Computed values

When RhH(PF3)4(a) → RhH(PF3)3(a) + PF3(a) on Rh(111) precovered with 5.7 × 10¹⁴ NH/cm² (1.57 nm² cell) is calculated with RPBE//rev-vdW-DF2 (remark: any barrier to entering the layer is left out), the apparent activation barrier, referenced to the gas-phase reactant is 2.13 eV.
We ran RPBE//rev-vdW-DF2 on the reaction HI* → H* + I* on Ru(0001) precovered with 3.1 Me-amd per nm² (1.59 nm² cell, Me-amd: N,N'-dimethylacetamidinate) (remark: the saddle is mainly another motion than the bond's breaking; the reactant is unbound in this method, so this means little) and found that its E_a from the adsorbed reactant is 1.31 eV.
When a Li interstitial defect (Li(i)) in ZrSiO4 (zirconium silicate) (No. 141) (in the lowest form on its migration path) is calculated with HSE06 (remark: not checked against measurements), the lowest principal value of the force dipole tensor at defect charge q = +1, Fermi level at the top of the valence band (positive when it dilates the crystal) is 1.9 eV, the intermediate principal value of the force dipole tensor (elastic dipole, positive for dilation of the crystal) in the +1 charge state, E_F at the valence band top is 5.7 eV and the largest principal value of the elastic dipole tensor in charge state +1 with the Fermi level at the VBM (positive for lattice expansion) is 7.1 eV.
When an O atom (bonded to 3 In and 1 Ga; 3.71 Å from the defect) at interstitial H (charge -1; as a hydroxyl; nearest metals Zn at 2.4 Å, Zn at 2.6 Å, Ga at 2.7 Å, In at 2.7 Å and In at 3.0 Å) in a-In–Ga–Zn–O with cation ratio In:Ga:Zn = 3:2:1 is calculated with r²SCAN (remark: not checked against measurements; a learned potential made the glass; metals trap two of the electrons, and in HSE06 such forms are almost never as stable as charge +1; includes a lasting rearrangement of the glass; without the cell's charged background, about 0.2 eV higher per unit of positive charge; with the core hole its sign may differ), the ΔE_B(O 1s, initial state) with respect to the pristine-film O average is -0.11 eV and the defect-induced initial-state shift in the O 1s binding energy of the same atom is -0.26 eV.
We ran r2SCAN+rVV10 on the band of the O-H stretch of OH bonded to three Y (one mode per cell) at the reacting site before the step O-H* + SiMe3(NMe2) → O-SiMe3* + HNMe2 on Y2O3(111) (bixbyite, hydroxylated, 3.1 bridging OH/nm²) (1.9 nm² cell) (remark: not checked against measurements) and found that its I_IR per cell (E ⊥ surface) is 6.1 km/mol.
When an O atom (bonded to 3 In; 3.92 Å from the defect) at an O vacancy with one H 3.2 Å away (charge -1; as H on metal; the missing O was bonded to 4 In; the metals nearest to the vacant site are In at 1.8 Å, In at 1.8 Å, In at 2.4 Å, In at 3.8 Å and In at 3.8 Å) in indium gallium oxide (amorphous, 3 In per 1 Ga) is calculated with r²SCAN (remark: such values missed their lab check; a learned potential made the glass; metals trap two of the electrons, and in HSE06 such forms are almost never as stable as charge +1), the ¹⁷O quadrupole coupling constant (C_Q) is 3.01 MHz and the asymmetry η_Q of the quadrupole coupling tensor is 0.12.
When an In atom (bonded to 5 O at 2.08 to 2.16 Å) in amorphous In2O3 (defect-free, quenched sample 7) is calculated with r2SCAN with semicore states (remark: such values missed their lab check, which had only other elements; a learned potential made the glass), the C_Q(¹¹⁵In) is 189 MHz.
When perovskite BaZrO3 with 1 In for Zr and 1 interstitial H in 8 formula units (lowest arrangement found, stress-free, space group Pm, pseudocubic axes a ≤ b ≤ c) is calculated with r2SCAN+rVV10 (remark: not checked against measurements; includes local shifts around the defects), the mean polar off-centring of zirconium along the a axis is 0.005 Å, the site-averaged Zr polar displacement δ_b is 0.023 Å, the c component of the average Zr polar displacement is 0.000 Å and the ionic polarization calculated from formal charges is 1.4 μC cm⁻².